First-principles data

Task: estimate the transition-state theory on ωB97M-V//r2SCAN+rVV10 result for MoF6 adsorbed on clean amorphous HfO<sub>2</sub> (1.19 nm² periodic slab model) (remark: not checked against measurements; a lower, reacted state exists; includes a rearrangement of the surface; one patch of a glass that a learned potential made).
Answer: Arrhenius parameter E<sub>a</sub> of molecular desorption at 250 °C 3.01 eV, log10 of the rate constant for non-dissociative desorption in s⁻¹ at 150 °C -18.1, log10 of the rate constant for non-dissociative desorption in s⁻¹ at 250 °C -11.3, log10 of the rate constant for non-dissociative desorption in s⁻¹ at 350 °C -6.6 and log10 of the rate constant for non-dissociative desorption in s⁻¹ at 450 °C -3.3

Q: What does transition-state theory on ωB97M-V//r2SCAN+rVV10 give for bis(N,N'-diisopropylacetamidinato)manganese adsorbed on a-SiO<sub>2</sub> slab with 4.1 surface OH per nm² (1.45 nm² periodic slab model) (remark: not checked against measurements; one patch of a glass that a learned potential made; the slab has a lower form)?
A: The Arrhenius parameter E<sub>a</sub> of molecular desorption at 250 °C is 1.84 eV, the log10 of the rate constant for non-dissociative desorption in s⁻¹ at 150 °C is -0.3, the log10 of the rate constant for non-dissociative desorption in s⁻¹ at 250 °C is 3.9, the log10 of the rate constant for non-dissociative desorption in s⁻¹ at 350 °C is 6.7 and the log10 of the rate constant for non-dissociative desorption in s⁻¹ at 450 °C is 8.7.

Q: What does transition-state theory on optB88-vdW//r2SCAN+rVV10 give for HfCl4 adsorbed on a full inhibitor layer of (dimethylamino)trimethylsilane (bound by SiMe3(NMe2) → SiC3H9* + C2H6N*; 1.2 per nm²), less one molecule per cell, on W(110), with half a layer of O in threefold hollows (2×1) (1.70 nm² cell) (remark: not checked against measurements; with estimated vibrations)?
A: The Arrhenius parameter E<sub>a</sub> of molecular desorption at 250 °C is 1.82 eV, the log10 of the rate constant for non-dissociative desorption in s⁻¹ at 150 °C is -4.5, the log10 of the rate constant for non-dissociative desorption in s⁻¹ at 250 °C is -0.3 and the log10 of the rate constant for non-dissociative desorption in s⁻¹ at 350 °C is 2.5.

Q: What does transition-state theory on r2SCAN+rVV10 give for tricarbonyl(trimethylenemethane)ruthenium adsorbed on a full inhibitor layer of iodoethane (bound by EtI → C2H5* + I*; 1.7 per nm²), less one molecule per cell, on bare TiN(100) surface (1.78 nm² periodic slab model) (remark: not checked against measurements; a better pose may have been missed; its electronic state is in doubt; with estimated vibrations)?
A: The Arrhenius parameter E<sub>a</sub> of molecular desorption at 250 °C is 1.17 eV, the log10 of the frequency factor for molecular desorption in s⁻¹ at 250 °C is 19.3, the log10 of the rate constant for non-dissociative desorption in s⁻¹ at 150 °C is 5.4, the log10 of the rate constant for non-dissociative desorption in s⁻¹ at 250 °C is 8.1 and the log10 of the rate constant for non-dissociative desorption in s⁻¹ at 350 °C is 9.9.

Q: What does transition-state theory on optB88-vdW//r2SCAN+rVV10 give for bis(cyclopentadienyl)dimethylhafnium adsorbed on a full inhibitor layer of (dimethylamino)trimethylsilane (bound by SiMe3(NMe2) → SiC5H14N* + ½ H2; 1.9 per nm²), less one molecule per cell, on clean Ru(0001) (1.57 nm² periodic slab model) (remark: not checked against measurements; the inhibitors move aside, over an unknown barrier; with estimated vibrations)?
A: The Arrhenius parameter E<sub>a</sub> of molecular desorption at 250 °C is 1.27 eV, the log10 of the rate constant for non-dissociative desorption in s⁻¹ at 150 °C is 5.2, the log10 of the rate constant for non-dissociative desorption in s⁻¹ at 250 °C is 8.1 and the log10 of the rate constant for non-dissociative desorption in s⁻¹ at 350 °C is 10.1.